[r2SCAN] Sr2PtSn2 (C2/m), 119Sn Mössbauer resonance: mean isomer shift δ with respect to CaSnO3 or SnO2 = 1.96 mm/s
[r2SCAN] Ti3Ta (Cmcm): absorption cross section per particle volume (C_abs/V) for a small sphere immersed in water, 400 to 700 nm = 12 μm²/μm³, absorption cross section per particle volume (C_abs/V) for a small sphere immersed in water, 700 to 1350 nm = 4.7 μm²/μm³